Simulation summary

When Sn2HgSeTe2 [P3m1] is calculated with PET-OMat-S (machine-learned potential) (remark: without LO-TO splitting), the highest-frequency Γ mode without LO–TO splitting is 119 cm^-1.
When tetragonal Pt$_5$InAs [P4/mmm] is calculated with PET-OMat-S (machine-learned potential) (remark: without LO-TO splitting), the highest-frequency Γ mode without LO–TO splitting is 228 cm^-1.
We ran DFT (PBE) on orthorhombic SiPN$_3$ [Amm2] (remark: without LO-TO splitting) and found that its highest-frequency Γ mode without LO–TO splitting is 1104 cm^-1.
When hexagonal ordered Sn$_{0.5}$Si$_{0.5}$C [P6$_3$mc] (-2.4% (0001) biaxial strain) is calculated with DFT (r2SCAN) (remark: without LO-TO splitting), the highest-frequency Γ mode without LO–TO splitting is 922 cm^-1.
When tetragonal ordered Si$_{0.25}$Ge$_{0.75}$ [P$\bar{4}$m2] (+2.4% (001) biaxial strain) is calculated with GFN1-xTB (tight binding) (remark: without LO-TO splitting), the highest-frequency Γ mode without LO–TO splitting is 303 cm^-1.
We ran PBE+D3(BJ) on hexagonal ordered W$_{0.5}$Mo$_{0.5}$S$_2$ [P$\bar{6}$m2] (+1% strain applied along the [11$\bar{2}$0] axis) (remark: without LO-TO splitting) and found that its highest-frequency Γ mode without LO–TO splitting is 465 cm^-1.
When CrTeO6 [P4/mbm] is calculated with PET-OMat-S (machine-learned potential) (remark: without LO-TO splitting), the highest-frequency Γ mode without LO–TO splitting is 809 cm^-1.
We ran PET-MAD-S 1.6 (machine-learned potential) on hexagonal Na$_6$SbBi [P$\bar{6}$m2] (+1% strain applied along the [1$\bar{1}$00] axis) (remark: without LO-TO splitting) and found that its highest-frequency Γ mode without LO–TO splitting is 199 cm^-1.
When In3Al2NP4 [R3m] is calculated with GFN1-xTB (tight binding) (remark: without LO-TO splitting), the highest-frequency Γ mode without LO–TO splitting is 514 cm^-1.
We ran PET-OMAD-S (machine-learned potential) on rutile zinc(II) fluoride [P4$_2$/mnm] (+2.4% (001) biaxial strain) (remark: without LO-TO splitting) and found that its highest-frequency Γ mode without LO–TO splitting is 478 cm^-1. When unstrained ZnF2 (rutile, P42/mnm) is measured, the highest zone-centre phonon is 522 cm⁻¹ (single crystal, B2g mode).
When NbCoPb [F-43m] (+3% biaxial strain in the (110) plane) is calculated with DFT (PBE) (remark: without LO-TO splitting), the highest-frequency Γ mode without LO–TO splitting is 214 cm^-1.
When rhombohedral RuRhCo$_2$ [R$\bar{3}$m] is calculated with MACE-MPA-0 (machine-learned potential) (remark: without LO-TO splitting), the highest-frequency Γ mode without LO–TO splitting is 219 cm^-1.
We ran DFT (PBEsol) on orthorhombic ordered Hf$_{0.25}$Zr$_{0.75}$S$_2$ [Pmmm] (remark: without LO-TO splitting) and found that its highest-frequency Γ mode without LO–TO splitting is 337 cm^-1.
We ran PET-OMat-S (machine-learned potential) on rhombohedral GaAlAsSb [R3m] (uniaxially strained by +2% along [0001], zero transverse strain) (remark: without LO-TO splitting) and found that its highest-frequency Γ mode without LO–TO splitting is 307 cm^-1.
We ran DFT (LDA) on BSb [P-6m2] (remark: without LO-TO splitting) and found that its highest-frequency Γ mode without LO–TO splitting is 734 cm^-1.
We ran PET-OMat-S (machine-learned potential) on ZrNbHf2Si4 [Pmmm] (remark: without LO-TO splitting) and found that its highest-frequency Γ mode without LO–TO splitting is 359 cm^-1.